r2SCAN+D3(BJ) gives magnesium silicon arsenide (P3m1, No. 156) a density of states within about 0.2 eV of the Fermi level of 0.124 states/eV per atom.
SCAN predicts that CuGaCd (Pmmm) has a density of states within about 0.2 eV of the Fermi level of 0.294 states/eV per atom and a mean Fermi velocity of 10.78 10⁵ m/s.
revPBE gives C15 NbCr2 (Fd-3m) (+2% biaxial strain in the (111) plane, other dimensions held) a density of states within about 0.2 eV of the Fermi level of 1.137 states/eV per atom.
GFN1-xTB (tight binding) gives GeSi3C3Sn (Pmm2) (-3% uniaxial strain along [100]) a density of states within about 0.2 eV of the Fermi level of 0.180 states/eV per atom, an energy relative to the unstrained cell of 8.017 meV/atom and a uniaxial stress, positive in tension of -6.717 GPa.